DFT results

AlGaP$_2$ in P$\bar{4}$m2, No. 115 by GGA-PBE → formation energy referenced to the F$\bar{4}$3m phases of AlP and GaP 3.032 meV per atom
Al3GaP4 in P-43m by GFN1-xTB (tight binding) → formation energy referenced to the F$\bar{4}$3m phases of AlP and GaP -35.37 meV per atom
AlGa$_3$P$_4$ in P$\bar{4}$3m, No. 215 by revPBE (remark: doubtful: it includes the strain energy of another functional's geometry) → formation energy referenced to the F$\bar{4}$3m phases of AlP and GaP 1.186 meV per atom